DFT results

When NbMoCo [#46] is calculated with DFT (PBEsol), the density of states within about 0.2 eV of the Fermi level is 1.088 states/eV per atom.
When ordered Sn0.5Ge0.5O [#129] ((001) in-plane biaxial strain of +1.5%) is calculated with DFT-LDA, the volume is 15.2 Å³/atom.
When LiBaAs [P-6m2] (-1.2% biaxial strain in the (0001) plane) is calculated with RPBE, the energy relative to the unstrained cell is 2.164 meV/atom and the mean in-plane stress, positive in tension is -1.070 GPa.
We ran MACE-MPA-0 (machine-learned potential) on In5GaAs6 [#8] (+3.6% biaxial strain in (001), no Poisson relaxation) and found that its energy relative to the unstrained cell is 26.84 meV/atom and its mean in-plane stress, positive in tension is 3.832 GPa.